Calculated properties

WC gives a (0001)-oriented slab of InAl3 (about 8 Å thick, with Cd for the outermost In) (remark: doubtful) a density of electronic states g(E) within roughly 0.2 eV on either side of the Fermi level of 0.560 states/eV per atom.
HSE06@PBE predicts that the rhombohedral AgHF2(11-20) surface (R-3m) (5.5 Å film) has an ionization potential of 7.51 eV.
PBEsol predicts that the (010) surface of TiTaAl4 (Amm2) (5.8 Å film) has a density of electronic states g(E) within roughly 0.2 eV on either side of the Fermi level of 0.625 states/eV per atom.
HSE06 gives the orthorhombic InAl2P3(010) surface (Imm2) (17.8 Å film) a theoretical E_g^dir of 2.359 eV.
PBE predicts that a (010)-oriented slab of FeTe2 (about 9 Å thick, with S for the outermost Te) has a density of electronic states g(E) within roughly 0.2 eV on either side of the Fermi level of 0.667 states/eV per atom, a spin polarisation of the electronic states near the Fermi level of -6.08 % and a maximum local spin moment of 0.288 μ_B.
revTPSS predicts that SrCuNiAs2 (F222) (remark: doubtful: it includes the strain energy of another functional's geometry) has an energy of mixing ΔE_mix (reference states: SrNi2As2 and SrCu2As2, both in space group I4/mmm) of 8.912 meV/atom.
PBEsol predicts that tetragonal Mg2Co3Ni3C2 (P-4m2) has a cell length a of 3.741 angstrom and a unit-cell edge length c of 7.512 angstrom.
PBEsol gives the tetragonal CoNiSi4(101) surface (P4/mmm) (9.3 Å film) an electron work function of 5.07 eV.
PBEsol predicts that the C54 TiSi2(001) surface (Fddd) (6.4 Å film) has a density of electronic states g(E) within roughly 0.2 eV on either side of the Fermi level of 0.872 states/eV per atom.
LDA gives SnGeBi4Te8 (Cm) (remark: doubtful: the gap is so narrow that the bands may be inverted) a conduction-band effective mass of 0.09 m0.
WC gives Cd_In (next to 6 Sb) in orthorhombic InSb (Cmcm) (1 in 12) (remark: doubtful: it includes the strain energy of another functional's geometry) a substitution energy of 0.23 eV.
HSE06@PBE gives a sheet of HfZr3Se8 (P-3m1) (2 layers) a theoretical VBM–CBM gap of 1.11 eV.
r2SCAN gives Ga_Sn in monoclinic SnSi3 (P21/m) (1 in 8) a density of electronic states g(E) within roughly 0.4 eV on either side of the Fermi level of 0.121 states/eV per atom.
Stillinger-Weber (force field) predicts that monoclinic Cd2Zn4S3Se3 (Cm) has a volume of 22.9 Å3/atom.
r2SCAN gives O_N (next to 6 Zr) in rhombohedral Hf2Zr2CN3 (R3m) (1 in 12) (remark: doubtful) a substitution energy of -1.72 eV.
PBE predicts that zinc-blende AlP has a cell length a of 5.508 angstrom, a density of 2.304 g/cm^3, a mean nearest-neighbour distance of 2.385 angstrom and a shortest interatomic distance d_min of 2.385 angstrom. In the lab, it shows a = 5.451 Å (cubic) and a density of 2.4 g/cm³ (cubic, 300 K).
PBE predicts that Sn substituting for Al in LiAl (R-3m) (under +2% of biaxial strain in the (111) plane, 1 in 16) (remark: doubtful) has a density of electronic states g(E) within roughly 0.4 eV on either side of the Fermi level of 0.213 states/eV per atom.
PBE gives monoclinic Ca2Be4As3P (Cm) (remark: doubtful) a static dielectric constant ε_0 of 16.1.
PET-OMat-S (machine-learned potential) gives Ni_Ag (next to 1 Br and 3 Cl) in trigonal Ag2ClBr (P3m1) (1 in 18) a substitution energy of 1.15 eV.
PBEsol gives Vac_Zn⁰ in rhombohedral Zn2GaAl3O8 (R-3m) (28-atom cell) a total spin magnetic moment of the cell of 2 μ_B and a maximum local spin moment of 0.383 μ_B.
revPBE predicts that a freestanding sheet of monoclinic Hf2ZrS4Te2 (C2/m) (2 layers) has a theoretical VBM–CBM gap of 0.49 eV.
PBEsol gives a neutral O vacancy in O3-NaRhO2 (R-3m) (under -3% of biaxial strain in the (0001) plane, 28-atom cell) a mean outward NN displacement Δr around the defect of -0.083 angstrom and a largest host-atom relaxation distance of 0.095 angstrom.
LDA predicts that Vac_Ge⁰ (site 2 of 2) in monoclinic Ge3SiO8 (P2/m) (48-atom cell) (remark: doubtful: the moment doesn't fit the electron count, so bands are partly filled on this k-mesh) has a total spin magnetic moment of the cell of 2.8 μ_B and a maximum local spin moment of 0.340 μ_B.
revTPSS gives Hg_In in cubic In4Sb3As (P-43m) (1 in 16) (remark: doubtful: it includes the strain energy of another functional's geometry) a substitution energy of 0.68 eV.